DFT results

| compound | case | theory | remark | electron SBH at the interface on the tail side of the polarization vector [eV] | electron Schottky barrier height with polarization pointing toward the interface [eV] | p-type Schottky barrier with polarisation pointing away from the interface [eV] | hole barrier Φ$_{h}$ at the interface with positive bound polarization charge [eV] |
|---|---|---|---|---|---|---|---|
| shorted metal/Al$_{0.67}$Sc$_{0.33}$N/metal structure ((0001)-oriented wurtzite film, Ti(0001) electrodes) | 8 cation layers thick, ordered alloy with zigzag minority-cation chains, hcp Ti strained to match the film, single domain | PBEsol on r2SCAN+rVV10 geometries | the same calculation in HSE06 missed its lab check; an electrode reconstructed; an interface reacted | 0.65 | 0.86 | 2.11 | 1.90 |
| wurtzite AlN(0001) film sandwiched between Si-terminated NiSi$_{2}$(001) electrodes under short-circuit conditions | 8 cation monolayers, fluorite-structured NiSi$_{2}$ epitaxially strained to the film, atomically sharp interfaces, single domain | HSE06 band edges on the r2SCAN+rVV10 line-up | this method missed its lab check; an electrode reconstructed | 1.64 | 2.39 | 4.06 | 3.31 |